Calculations on Ba4Sc2TaSnO12 (I4/mmm) with SevenNet-l3i5 (machine-learned potential) yield an average volume per atom of 14.6 Å³/atom.
Calculations on triclinic ordered In<sub>0.2</sub>Ga<sub>0.8</sub>N (P1, No. 1) with DFT (PBEsol) (remark: doubtful: it relaxed to a cell whose proportions differ from the given one's by over 8%) yield an average volume per atom of 12.1 Å³/atom.
With DFT (PBEsol), we obtain for Ti3Co2Zn (P4/mmm) an average volume per atom of 13.3 Å³/atom.
Calculations on monoclinic MgNa<sub>6</sub>Sn<sub>2</sub> (C2/m, No. 12) with MACE-MPA-0 (machine-learned potential) yield an average volume per atom of 29.7 Å³/atom.